Simulation summary

Crystal  System  Functional  Remark  Computed band gap change due to dopant-induced lattice strain alone [eV]
GaAs:Hf (F-43m, [Hf] = 1.4×10²¹ cm⁻³, 6.25% of the Ga sublattice)  periodic charge-neutral doping, pristine r2SCAN lattice constants  DFT (r2SCAN)  not checked against measurements  -0.138
GaAs (F-43m) with Hg on 1.56% of the Ga sites (3.4×10²⁰ cm⁻³)  periodic array of neutral dopants, at the undoped r2SCAN lattice  DFT (r2SCAN)  not checked against measurements  -0.027